Simulation summary

When Mo substituting for Cd in CdCN2 [R-3m] (1 in 8) is calculated with TM, the net spin magnetic moment per cell is 2.095 μ_B and the highest spin moment of any atom is 2.043 μ_B. We ran PBEsol+SOC on a Ni-for-Si substitution in FeSi-type RuSi (1 in every 16 substituted) (remark: doubtful: the moment doesn't fit the electron count, so bands are partly filled on this k-mesh) and found that its net spin magnetic moment per cell is 0.570 μ_B, its highest spin moment of any atom is 0.215 μ_B and its max. abs. orbital moment on a single atom is 0.012 μ_B. When a Cd-for-Li substitution in Cu2Li2O6Te [C2/m] (1 in every 8 substituted) is calculated with r2SCAN meta-GGA (remark: doubtful), the net spin magnetic moment per cell is 0.064 μ_B and the highest spin moment of any atom is 0.619 μ_B. We ran MS-PBEl on a Ni-for-Mg substitution (site 1 of 2) in CoMg2O6W [R3] (1 in every 8 substituted) and found that its net spin magnetic moment per cell is 14 μ_B and its highest spin moment of any atom is 2.647 μ_B. We ran vdW-DF2 on a neutral Se interstitial in Cu6MnSe8W [P-4m2] (simulation box of 32 atoms) and found that its net spin magnetic moment per cell is 5.999 μ_B and its highest spin moment of any atom is 3.299 μ_B. We ran r²SCAN+rVV10 on a Ni-for-Sn substitution in chalcopyrite P2SnZn (1 in every 10 substituted) and found that its net spin magnetic moment per cell is 2 μ_B and its highest spin moment of any atom is 0.966 μ_B. We ran AK13 on Pb substituting for Nb in rhombohedral KNbO3 [R3m] (1 in 7) and found that its net spin magnetic moment per cell is 1.001 μ_B and its highest spin moment of any atom is 0.094 μ_B. We ran SCAN+rVV10 on a N-for-O substitution in KO2Sc [P6_3/mmc] (1 in every 16 substituted) and found that its net spin magnetic moment per cell is 1.002 μ_B and its highest spin moment of any atom is 0.541 μ_B. When a N-for-O substitution in F4O2OsRb2 [C2/m] (1 in every 8 substituted) is calculated with r2SCAN meta-GGA, the net spin magnetic moment per cell is 1 μ_B and the highest spin moment of any atom is 0.531 μ_B. We ran vdW-DF2 on Bi substituting for Pt (site 4 of 4) in a sheet of Pt4S3Se5 (12.5% Bi) (remark: doubtful) and found that its net spin magnetic moment per cell is 0.333 μ_B and its highest spin moment of any atom is 0.034 μ_B. We ran r²SCAN-L on a Ga-for-Nb substitution in ferroelectric LiNbO3 (1 in every 8 substituted) and found that its net spin magnetic moment per cell is 2 μ_B and its highest spin moment of any atom is 0.485 μ_B. When an Ir-for-W substitution in wolframite-type MgO4W (1 in every 8 substituted) is calculated with DFT-LDA, the net spin magnetic moment per cell is 3 μ_B.